Computed values

| crystal | space group | case | theory | longest Ti–neighbour distance in the first coordination sphere [Å] | average strain perpendicular to the loading direction [%] |
|---|---|---|---|---|---|
| Bi2Ti4O11 | C2/m | +0.5% uniaxial strain along [010] | HSE06 | 2.260 | -0.198 |